We ran HSE06 on a Zn-for-Al substitution in AlN (S = 1/2 center, net charge 0, symmetry ~C3v) and found that its total net spin on aluminum atoms is 0.00 electrons, its total net spin on nitrogen atoms is 0.95 electrons and its total net spin on zinc atoms is 0.05 electrons.

We ran r²SCAN on HSE06 geometries on a complex of an Y-for-Al substitution and a C-for-O substitution in corundum (Al2O3) (defect charge -1, electron spin 1/2, point symmetry ~C1) and found that its total net spin on aluminum atoms is 0.02 electrons, its total net spin on carbon atoms is 0.76 electrons, its total net spin on oxygen atoms is 0.15 electrons and its total net spin on yttrium atoms is 0.07 electrons.